First-principles data

Crystal, Space group, System, Functional, Remark, Result, observed
ZnSe, -, "(110) film, about 8 Å thick", PBE0@PBE, -, theoretical band gap 3.64 eV, -
MoSSe, Cm, "sheet, 1 layer", rev-vdW-DF2, -, electron affinity 4.23 eV, -
MgZnO2, C2/m, "In substituting for Zn (site 2 of 2), 1 in 9", DFT (PBEsol), -, lattice constant a 10.04 Å; lattice constant b 3.030 Å; lattice constant c 8.599 Å; mean distance from the doped site to its 6 nearest neighbours 2.197 Å; change in volume per atom 3.368 %, -
iron diantimonide (FeSb2), Pnnm, "(001) facet, 4.7 Å thin film", DFT (PBEsol), -, surface energy 1.04 J/m2, -
calcite-type chromium borate, -, "Co incorporated on the Cr sublattice, 1/8 substitution", DFT (PBEsol), -, substitution energy 2.64 eV, -
BiSb3Se3Te3, Cm, "P incorporated on the Se sublattice (next to 3 Bi and 3 Sb), 1/9 substitution", PBE+D3(BJ), -, theoretical gap between filled and empty levels 0.000 eV, -
tetragonal lead titanate, P4mm, "neutral Li at an interstitial site, calculated in a cell of 30 atoms", PBE+U, doubtful, net spin moment of the cell 0.000 μB; largest spin moment on one atom 0.004 μB, -
Ba3SrH6N2Se12, P-6, -, r2SCAN meta-GGA, doubtful: the cell and its end members may not have kept one structure, energy of mixing from Ba2H3NSe6 and Sr2H3NSe6 in the P-62m structure 1.976 meV/atom, -
AlPO4, P21, "(001) surface, 9.0 Å film", r2SCAN meta-GGA, -, ionization energy 8.20 eV, -
ordered Ge1.5Sn1.5N4, Pm, -, vdW-DF-C09, -, energy of formation -0.01 eV/atom, -
AlBN2, -, two-dimensional crystal, PET-OMat-S (machine-learned potential), -, highest zone-centre vibration of the computed cell 1258 cm⁻¹, -
ordered WSe0.5Te1.5, Pm, "two-dimensional crystal, 3L", PBE+D3(BJ), -, cleavage energy 0.65 J/m2, -
InAl4P2As3, R3m, "(11-20) surface, 8.0 Å film", DFT (PBE), -, electron affinity 4.26 eV, -
Ir2Zn11, I-43m, "Ni substituting for Ir, 1 in 4", DFT (PBE), -, density of states within about 0.4 eV of the Fermi level 0.253 states/eV per atom, -
WSeTe, P-3m1, "two-dimensional crystal, 2L", r2SCAN+D3(BJ), -, mean distance to the nearest neighbour 2.602 Å; height between the outermost atoms 10.13 Å; mean spacing of the layers 6.576 Å, -
GaAl2P2As(010), Imm2, 7.8 Å thin film, PET-OMAD-S (machine-learned potential), -, surface energy 0.88 J/m2, -
SrSi2, P4132, "As substituting for Si, 1 in 16", r2SCAN+D3(BJ), doubtful: it includes the strain energy of another functional's geometry, substitution energy -0.18 eV, -
D019 yttrium trialuminide, P63/mmc, -, SevenNet-l3i5 (machine-learned potential), -, volume 19.8 Å³/atom, -
barium titanate (BaTiO3), Cmm2, with +2.4% equibiaxial strain applied parallel to (110), HSE03, -, theoretical widest gap near the Fermi level 2.991 eV; theoretical gap between filled and empty levels 2.991 eV, BaTiO3 (P4mm): band gap 3.2 eV (undoped)
SrZn2Cu3, P6/mmm, -, PET-OMAD-S (machine-learned potential), -, energy of formation -0.13 eV/atom, -
ordered Si0.75Ge0.25, P-4m2, -, PET-OMAD-S (machine-learned potential), -, volume 20.6 Å³/atom, -
face-centered cubic palladium(110), -, 4.1 Å thin film, DFT (PBEsol), -, mean distance to the nearest neighbour 2.641 Å; distance between the film's outermost nuclei 2.607 Å; shortest distance between two atoms 2.607 Å, -
PdNiGe, P4/nmm, "Co substituting for Ni, 25% Co", optB88-vdW, -, density of states within about 0.4 eV of the Fermi level 0.277 states/eV per atom, -
arsenic trisulfide (As2S3), -, two-dimensional crystal, PET-OMat-S+D3(BJ) (machine-learned potential), doubtful: it relaxed to a cell whose proportions differ from the given one's by over 8%, energy of formation -0.11 eV/atom, -